Computed values

## LiTiSi2O6 (space group C2/c)
r2SCAN+D3(BJ) results
computed Eg: 0.4 eV

## ZnAu4Ge (space group Fddd), (010) slab, 6.7 Å thick film
HSEsol results
computed Eg: 0.0 eV

## ZnRh4Hf2Sc (space group R-3m), (10-10) slab, 3.9 Å thick film
HSE12s results
computed Eg: 0.0 eV

## AuRbSeS2 (space group C2/c), (100) slab, 9.1 Å thick film
HSE06 results
remark: doubtful: the cells may differ in a second way, such as a distortion that only some of them made, so their differences needn't come from the stated change
computed Eg: 2.5 eV

## VWZr2C4, (11-20) slab, ~8 Å thick, outermost Zr replaced by Hf
HSE12s results
computed Eg: 0.0 eV

## ZnAu4LaMg2 (space group R-3m)
HSE06 results
computed Eg: 0.0 eV

## CuYP (space group P-6m2), (11-20) slab, 7.8 Å thick film
HSE06 results
computed Eg: 0.0 eV

## SnPd2Ca (space group Pna21)
HSE06 results
computed Eg: 0.0 eV

## Mn2KRbCl6 (space group Cmmm)
r2SCAN+rVV10 results
computed Eg: 2.3 eV

## MoNb5 (space group Cmmm), (010) slab, 20.5 Å thick film
LDA results
computed Eg: 0.0 eV

## WMoGe2 (space group P-6m2), (11-20) surface, 11.1 Å film
HSE06 results
computed Eg: 0.0 eV

## Ni2CoTi2Si4 (space group P3m1), (11-20) slab, 5.8 Å thick film
PBEsol+DMFT results
computed Eg: 0.0 eV

## SrPtO3 (space group R-3), (11-20) surface, 11.1 Å film
MS1 results
computed Eg: 1.0 eV

## SrRhGa (space group P4/nmm)
PBEsol+DMFT results
computed Eg: 0.0 eV

## Ta2Mn2O7 (space group C2/m)
HSE12s results
remark: not the ground state
computed Eg: 4.5 eV

## V2Mo13 (space group P-1), (100) surface, 10.2 Å film
r²SCAN results
computed Eg: 0.0 eV

## Cu3SbTe2Se2 (space group C2)
r²SCAN results
computed Eg: 0.0 eV

## AlZr6As2, (10-10) slab, ~13 Å thick, indexed on the ordered crystal's axes, outermost Zr replaced by Ti
HISS results
computed Eg: 0.0 eV

## ZnLaAsN (space group R3m), (11-20) slab, 5.9 Å thick film
r2SCAN+SOC results
computed Eg: 0.0 eV

## RuSc4Mg3 (space group P4/mmm)
r2SCAN+SOC results
computed Eg: 0.0 eV

## CuAu2 (space group P-62m), (10-10) slab, 19.5 Å thick film
vdW-DF3-opt1 results
computed Eg: 0.0 eV

## InSb3STe5 (space group Cm), 2D slab, 1-layer slab
rVV10 results
computed Eg: 0.4 eV

## ZnAgPdCa (space group R3m)
HSE06 results
computed Eg: 0.0 eV

## In2ZnRh2 (space group P4/mbm), (100) slab, 13.0 Å thick film
HSE06 results
computed Eg: 0.0 eV